We ran DFT-r2SCAN on Zn and Zr co-doped wurtzite GaN (16.7% and 16.7% of cation sites, respectively) (stress-free, one quasi-random Ga32Zn8Zr8N48 cell) (remark: the same calculation in r2SCAN+rVV10 missed its lab check) and found that its optical permittivity perpendicular to c is 6.08 and its optical permittivity along c is 6.24.
We ran DFT-r2SCAN on Ru hopping between interstitial positions in hexagonal Ta2AlC (P6_3/mmc, no. 194) (remark: not checked against measurements) and found that its migration barrier (within the (001) plane) is 0.44 eV, its upper bound on the migration barrier (in all three dimensions) is 9.02 eV and its solution energy at the highest saddle (against bulk Ru) is 1.77 eV.
We ran r²SCAN+rVV10 on a rearranged form of fluorinated monoclinic HfO2(-111), with F, after replacing 4.6 O per nm² by 2 F each (1.31 nm² cell) (remark: a rebuilt layer, which a real surface needn't reach) and found that its highest occupied level of the slab's upper half (relative to vacuum) is -9.81 eV and its lowest unoccupied level of the slab's upper half (relative to vacuum) is -4.13 eV.
We ran rev-vdW-DF2//r²SCAN+rVV10 on the reaction Hf* + 4 F* + 2 CH4(g) → Hf vacancy + HfF2(CH3)2(g) + 2 HF(g) at a top Hf atom (originally bonded to 6 F) on HfF4(100) facet (1.52 nm² cell) (remark: r2SCAN+rVV10 missed its lab check on which materials etch) and found that its overall reaction energy per atom removed is 7.26 eV.
We ran DFT-r2SCAN on a Zr atom (bonded to 7 O at 2.08 to 2.25 Å and 1 H at 2.38 Å; bonded to the added H; 2.7 Å into the orthorhombic Hf0.5Zr0.5O2 from the electrode's outer plane that the polarization points towards) at interstitial H (0.4 Å outside the electrode's outer plane that the polarization points towards) in a stack of orthorhombic Hf0.5Zr0.5O2 capacitor with W(001) electrodes and 6.0 excess oxygen atoms per nm² (remark: one small model of the interface; the stack has a lower, rebuilt form) and found that its Bader charge of Zr (ground state) is 2.65 e and its gain of electrons on the atom with a core hole (in the bands within about 1 eV of the Fermi level) is 0.69.
When thermal ALD of Ru on Ru(0001) from Ru(Me-amd)2(CO)2, then chd (doses: 10 Pa for 2 s then 100 Pa for 10 s, with 5 s purges, Me-amd: N,N'-dimethylacetamidinate, chd: 1,3-cyclohexadiene) is calculated with a mean-field microkinetic model on rev-vdW-DF2 (worse than guessing on published processes) (remark: this model missed its lab check; the model has no sink for the precursor's carbon, so any that stays limits growth; no growth of Ru, with solid C favoured; that may be false, as this functional puts deposition too far uphill), the net Ru growth per cycle (100 °C) is 0.00 atoms/nm², the net Ru growth per cycle (200 °C) is 0.00 atoms/nm², the net Ru growth per cycle (300 °C) is 0.00 atoms/nm² and the net Ru growth per cycle (400 °C) is 0.00 atoms/nm².
We ran r²SCAN+rVV10 on the reaction SnCl2(g) + H* → SnHCl2* (insertion in a surface bond) at a surface Si atom on H-terminated Si(110) (1.25 nm² cell) and found that its length of the new Sn-Si bond in the product is 2.60 Å and its length of the new Sn-H bond in the product is 1.71 Å.
When a vacancy of O in hexagonal La2O3 (P-3m1) (on the O site with 6 La neighbours at a mean 2.73 Å, net spin 0 μB at charge +2 and 1 μB at charge +1, in a metastable form at charge +2) is calculated with DD-r²SCAN, the transition level above valence band (+2/+1) is 3.47 eV and the transition level below conduction band (+2/+1) is 2.56 eV.
When antiperovskite Sc3TlC (r2SCAN structure) is calculated with DFT-PBEsol (remark: its Fermi surface is small, so slight doping could change this greatly), the product ρλ of resistivity and mean free path (constant mean free path) is 368 ×10⁻¹⁶ Ω m².
We ran DD-RSH-CAM on a Ba dopant on a Si site in alpha-quartz silica (remark: this charge state isn't settled) and found that its distance from the Ba atom to its nearest neighbour, O (charge +4) is 2.56 Å, its displacement of the Ba atom from the lattice site (charge +4) is 2.21 Å, its distance from the Ba atom to its nearest neighbour, O (charge +3) is 2.59 Å, its displacement of the Ba atom from the lattice site (charge +3) is 1.72 Å, its distance from the Ba atom to its nearest neighbour, O (charge +2) is 2.55 Å and its displacement of the Ba atom from the lattice site (charge +2) is 1.63 Å.
When wurtzite AlN with La on 33.3% of the cation sites ((0001) film at 0% biaxial strain, one quasi-random Al32La16N48 cell) is calculated with DFT-r2SCAN (remark: not checked against measurements), the longitudinal sound speed along c at open circuit is 7.07 km/s.
When a Pb dopant on a Si site in 3C-silicon carbide is calculated with DFT-r2SCAN, the distance from the Pb atom to its nearest neighbour, C (charge 0) is 2.14 Å and the displacement of the Pb atom from the lattice site (charge 0) is 0.00 Å.
We ran DFT-HSE06 on a W dopant on an Al site in monoclinic ordered In0.125Al0.875N (Cm, no. 8) (an ordered alloy, on the 4b site with 4 N neighbours at a mean 1.90 Å) and found that its emission width at 300 K (electron capture at charge +2) is 0.66 eV.
We ran r²SCAN+rVV10 on Pca2_1 HfO2:(La,Al) with 6.25% La and 6.25% Al on the cation sublattice and 3.12% charge-compensating V_O on the O sublattice (stress-free, one quasi-random Hf28La2Al2O62 cell, single domain, axis 1 the long one and 3 along the polarization as counted from fluorite) (remark: the polar phase is strongly distorted) and found that its clamped-ion piezoelectric constant e33 is 0.44 C/m², its internal-strain part of the piezoelectric constant e33 is -1.96 C/m² and its clamped-ion elastic constant C33 is 441 GPa.
We ran RPBE//rev-vdW-DF2 on SiI2 on the Ni/Si-terminated NiSi(010) surface (b < a < c setting) (remark: the same calculation in rev-vdW-DF2 missed its lab check) and found that its adsorption energy (negative if bound) is -2.07 eV and its formation energy (against HI(g), SiH4(g) and H2(g)) is -2.10 eV.
We ran r²SCAN+rVV10 on rev-vdW-DF2 geometries on an ordered monolayer of the carboxylic acid C13H23F3O2 (R-COOH → RCOO* + H*, R = 12,12,12-trifluorododecyl, H* on a surface anion) on bare Cu2O(111) (3.23 molecules per nm², 1 per cell) (remark: not checked against measurements; a non-stoichiometric surface may be more stable; protons moved, so the layer isn't quite the equation's product; includes a rearrangement of the surface) and found that its reaction energy per molecule (from the uncoated surface and the gas, negative if favourable) is -2.57 eV.